Computed values

| formula | space group | system | theory | net spin magnetization integrated over the cell [μ_B] | maximum site-projected spin moment [μ_B] |
|---|---|---|---|---|---|
| In2PO5 | P-1, no. 2 | N(O) defect (site 1 of 5), 1 in every 20 substituted | GGA-PBEsol | 1 | 0.194 |
| Mg3ZnF8 | Pmmm, no. 47 | Ag(Mg) defect (site 3 of 3), 1 in every 9 substituted | GGA-PBEsol | 0.999 | 0.577 |